- tetragonal B2GaInN4 (P-42m): WC formation energy per atom -0.28 eV per atom
- trigonal C2MoSi (P3m1): PBE B0 212 GPa
- trigonal CrNiTe2 (P-3m1), under uniaxial strain of -1.5% in the [11-20] direction: SevenNet-0 (machine-learned potential) cell volume per atom 20.9 Å^3/atom
- tetragonal Ba2F2Fe2OS2 (I4/mmm), under uniaxial strain of -2.4% in the [001] direction: PBE net magnetic moment μ 0.87 μB/atom
- K4V2O5 (C2/c): PBE+U a 7.057 Å, length of lattice vector b 17.59 Å, lattice parameter c 7.046 Å, conventional unit cell angle β 99.70 deg
- hexagonal Cd7Li (P-6m2): LDA cell volume per atom 19.0 Å^3/atom
- monoclinic CoGe4NiPt2 (Pm): vdW-DF-C09 formation energy per atom -0.34 eV per atom
- Rb2AuSbI6 (P4/mmm): MACE-MPA-0 (machine-learned potential) cell volume per atom 44.6 Å^3/atom